Simulation summary

According to ωB97M-V without VV10//ωB97X-D3(BJ), gaseous GeMe3(NHtBu) (name: (tert-butylamino)trimethylgermane) has a dipole moment of 0.56 D. At the ωB97M-V without VV10//ωB97X-D3(BJ) level, gaseous COCl2 (name: carbonyl chloride) shows a dipole moment of 1.33 D. According to PBE0-D3(BJ), gaseous W(PF3)4 has a dipole moment of 3.85 D, a HOMO energy of -7.22 eV, a calculated HOMO-LUMO gap of 3.72 eV, a zero-point energy of 113.6 kJ/mol, a standard entropy at 298 K of 612 J/(mol K) and a harmonic wavenumber of the strongest infrared band of 877 cm-1. At the ωB97X-D3(BJ) level, gaseous Rh(SiCl3)Cl2 (remark: a ground state's spin is unsure) shows a dipole moment of 2.73 D. According to scalar-relativistic r2SCAN, a pair of neutral I and Au atoms in vacuum (lowest electronic state found, positive if the Au end is positive) has a dipole moment (0.4 Å apart) of -3.47 D, a dipole moment (0.45 Å apart) of -4.13 D, a dipole moment (0.5 Å apart) of -1.11 D, a dipole moment (0.6 Å apart) of -2.43 D, a dipole moment (0.7 Å apart) of -1.94 D and a dipole moment (0.8 Å apart) of -0.87 D. At the ωB97M-V without VV10//ωB97X-D3(BJ) level, gaseous CHFBrI (name: bromofluoroiodomethane) shows a dipole moment of 1.10 D. According to scalar-relativistic r2SCAN, a pair of neutral Ru and I atoms in vacuum (lowest electronic state found, positive if the I end is positive) has a dipole moment (2.4 Å apart) of -3.28 D. At the PBE0-D3(BJ) level, gaseous TiCl4(SMe2) shows a dipole moment of 5.14 D, a HOMO energy of -7.84 eV, a calculated HOMO-LUMO gap of 4.52 eV, a zero-point energy of 219.4 kJ/mol, a standard entropy at 298 K of 480 J/(mol K) and a harmonic wavenumber of the strongest infrared band of 470 cm-1. At the ωB97M-V without VV10//ωB97X-D3(BJ) level, gaseous PhEt (name: ethylbenzene) shows a dipole moment of 0.40 D and a mean static electronic polarizability of 14.2 Å³. At the ωB97M-V without VV10//ωB97X-D3(BJ) level, gaseous Ti(SH)4 (name: tetrakis(sulfanyl)titanium) shows a dipole moment of 0.04 D. According to ωB97X-D3(BJ), gaseous SnHCl has a dipole moment of 2.78 D. At the ωB97M-V without VV10//ωB97X-D3(BJ) level, gaseous GeMe2(CF3) (name: dimethyl(trifluoromethyl)germanium) shows a dipole moment of 3.06 D. At the scalar-relativistic r2SCAN level, a pair of neutral Mg and Br atoms in vacuum (lowest electronic state found, positive if the Br end is positive) shows a dipole moment (1.2 Å apart) of 0.82 D, a dipole moment (1.3 Å apart) of 0.35 D, a dipole moment (1.4 Å apart) of -0.01 D, a dipole moment (1.5 Å apart) of -0.27 D, a dipole moment (1.6 Å apart) of -0.51 D and a dipole moment (1.8 Å apart) of -1.05 D. According to ωB97M-V without VV10//ωB97X-D3(BJ), gaseous GaMeBr (name: bromo(methyl)gallium) has a dipole moment of 2.70 D. According to PBE0-D3(BJ), gaseous Al(SiCl3)Cl2 has a dipole moment of 0.20 D, a HOMO energy of -8.50 eV, a calculated HOMO-LUMO gap of 6.15 eV, a zero-point energy of 25.3 kJ/mol, a standard entropy at 298 K of 451 J/(mol K) and a harmonic wavenumber of the strongest infrared band of 579 cm-1. At the ωB97M-V without VV10//ωB97X-D3(BJ) level, gaseous In(CH2SiMe3)Cl2 (name: dichloro(trimethylsilylmethyl)indium) shows a dipole moment of 4.34 D.